DFT results

formula	case	theory	remark	result
reaction of adsorbed Al(C₂H₅)₃ with adsorbed ZrCl₄ to adsorbed Al(C₂H₅)₃Cl and adsorbed ZrCl₃ on Al-terminated D0₂₃-ZrAl₃(110)	-	RPBE//rev-vdW-DF2	this method puts whole depositions too far uphill	energy change of the surface reaction, each species adsorbed on its own 0.42 eV
alpha-cristobalite SiO₂ (101) surface, single silanol coverage 4.9 /nm²	reaction O-Ru(C5H5)* + O3 → O-Ru(C5H5O3)* (oxidant's insertion; following O-H* + RuCp2 → O-Ru(C5H5)* + CpH; the grafted Ru is bonded to one O and one OH of the surface), 1.63 nm² cell	rev-vdW-DF2//r2SCAN+rVV10	not checked against measurements	reaction energy relative to the separated reactants -0.85 eV
the reaction Ir(acac)2* → Ir(CH3C(O)CHC(CH2)O)(acac)* + H* on Ir(100)	acac: acetylacetonate	rev-vdW-DF2	this method puts whole depositions too far uphill	energy change of the surface reaction, each species adsorbed on its own -0.65 eV
the reaction cyclo[C(C)CHCHCHCH]* → CHCHCHCHCC* on Rh(100)	-	RPBE//rev-vdW-DF2	not checked against measurements	energy change of the surface reaction, each species adsorbed on its own 0.13 eV